First-principles data

When the reaction Ru(dmbd)(CO)3* → Ru(CH3C(CH)C(CH2)CH3)(CO)3* + H* on Ru(0001) precovered with 7.5 H per nm² (1.59 nm² cell, dmbd: 2,3-dimethylbutadiene) is calculated with harmonic transition-state theory on RPBE//rev-vdW-DF2 (remark: DFT didn't follow the whole path; may be too fast, as any rise to the separated fragments isn't counted), the decadic logarithm of the reactive sticking coefficient at 300 °C in the absence of blocking by the layer is -6.8.
When the reaction C2H2* → 2 CH* on Rh(111) precovered with 4.0 I per nm² (1.01 nm² cell) is calculated with harmonic transition-state theory on rev-vdW-DF2 (remark: this method missed its lab check on clean surfaces' barriers; any barrier to entering the layer is left out; only an estimate, as no saddle converged), the decadic logarithm of the reactive sticking coefficient at 300 °C in the absence of blocking by the layer is 0.0.
When the reaction Ru(acac)3* → Ru(acac)2* + acac* on Al-terminated RuAl(100) precovered with 1.2 acac per nm² (1.61 nm² cell, acac: acetylacetonate) is calculated with harmonic transition-state theory on RPBE//rev-vdW-DF2 (remark: the path may rise further; any barrier to entering the layer is left out; only an estimate, as no saddle converged; may be too fast, as any rise to the separated fragments isn't counted), the decadic logarithm of the reactive sticking coefficient at 300 °C in the absence of blocking by the layer is -7.2.
When the dissociation of adsorbed MoCl$_5$ into adsorbed MoCl$_4$ and Cl on H-precovered Mo(110) (10.7 H atoms per nm²) (supercell area of 1.12 nm²) is calculated with harmonic transition-state theory on RPBE//rev-vdW-DF2 (remark: the saddle has no imaginary mode on a rigid slab; the layer rearranges into a higher form than its reference, and a lower one may exist; may be too fast, as any rise to the separated fragments isn't counted), the decadic logarithm of the reactive sticking coefficient at 300 °C in the absence of blocking by the layer is 0.0.
We ran harmonic transition-state theory on RPBE//rev-vdW-DF2 on the reaction Al(Cp)* → Al* + (Cp)* on Al-terminated θ-CuAl2(001) precovered with 10.9 Al per nm² (supercell area of 1.46 nm²) and found that its log10 γ at 300 °C, γ = reaction probability per gas-surface collision is -1.8.
When the reaction Ir(MeCp)(chd)* → Ir(cyclo[C(CH2)CHCHCHCH])(chd)* + H* on Ir(111) precovered with 3.7 NH per nm² (1.61 nm² cell, chd: 1,3-cyclohexadiene) is calculated with harmonic transition-state theory on r2SCAN+rVV10//rev-vdW-DF2 (remark: the same calculation in rev-vdW-DF2 missed its lab check on clean surfaces' barriers; the search may have missed a lower arrangement of the layer; any barrier to entering the layer is left out; may be too fast, as any rise to the separated fragments isn't counted), the decadic logarithm of the reactive sticking coefficient at 300 °C in the absence of blocking by the layer is -3.2.
We ran harmonic transition-state theory on r2SCAN+rVV10//rev-vdW-DF2 on the reaction Al(CH3)3* → Al(CH3)2* + CH3* on Al/Ni-terminated NiAl(110) precovered with 8.5 CO per nm² (supercell area of 0.94 nm²) (remark: the same calculation in rev-vdW-DF2 missed its lab check on clean surfaces' barriers; the barrier may be far too high, as the top wasn't joined to the reactant; any barrier to entering the layer is left out; no saddle, as the path falls straight to the products) and found that its decadic logarithm of the reactive sticking coefficient at 300 °C in the absence of blocking by the layer is -6.0.
When SiH$_4$(ads) → SiH$_3$(ads) + H(ads) on TiSi$_2$(111) (C54 phase, Si termination, Br precoverage 8.8 nm⁻²) (supercell area of 1.36 nm²) is calculated with harmonic transition-state theory on optB88-vdW//rev-vdW-DF2 (remark: the same calculation in rev-vdW-DF2 missed its lab check on clean surfaces' barriers; the layer has a lower arrangement that the search missed; the barrier may be too high, as the path starts above the reactants' lowest state; the surface itself rearranges; counts from the reactant's rearranged layer; the top may be too high, as its layer is in a higher form than the reactant's; the search may have missed a lower arrangement of the layer; may include a further rebuilding of the surface; the layer is metastable), the decadic logarithm of the reactive sticking coefficient at 300 °C in the absence of blocking by the layer is -13.2.
We ran harmonic transition-state theory on r2SCAN+rVV10//rev-vdW-DF2 on the reaction AlClI2* → AlI2* + Cl* on Al/Co-terminated CoAl(110) (remark: the same calculation in rev-vdW-DF2 missed its lab check on barriers; the slab's lower magnetic state isn't used) and found that its log10 γ at 300 °C, γ = reaction probability per gas-surface collision is 0.0.
We ran harmonic transition-state theory on optB88-vdW//rev-vdW-DF2 on the elementary step Si$_3$H$_8$* → SiH$_3$SiH$_2$SiH$_2$* + H* on the Ni-terminated (100) surface of δ-Ni$_2$Si (axes b < a < c) (remark: the same calculation in rev-vdW-DF2 missed its lab check on barriers; the barrier may be too low, as DFT didn't follow the whole path; it probably has a faster way to split) and found that its log10 γ at 300 °C, γ = reaction probability per gas-surface collision is 0.0.
We ran harmonic transition-state theory on r2SCAN+rVV10//rev-vdW-DF2 on the reaction MoOCl4* → MoCl4* + O* on Si-terminated tetragonal MoSi2(112) precovered with 19.4 Mo per nm² (1.24 nm² cell) (remark: the same calculation in rev-vdW-DF2 missed its lab check on clean surfaces' barriers; the barrier may be far too high, as the path may not begin at the reactant's lowest pose; the surface itself rearranges; the layer rearranges into a lower form than its reference; only an estimate, as no saddle converged; may be too fast, as any rise to the separated fragments isn't counted) and found that its log10 γ at 300 °C, γ = reaction probability per gas-surface collision is 0.0.